Formula	Space group	System	Method	Remark	Electron affinity [eV]
HgCdSTe	P3m1	(11-20) surface, 6.6 Å film	HSE06	-	3.94
ordered GaP0.2As0.8	R3m	(11-20)-oriented surface, 4.0 Å thick film	HSE06+D3(BJ)	-	3.45
ordered Sn0.5Ge0.5S	Pmc2_1	2D sheet, 1 ML	rev-vdW-DF2	doubtful	3.27
Na4IrO4	I4/m	(001)-oriented surface, 9.5 Å thick film	r2SCAN	doubtful	3.16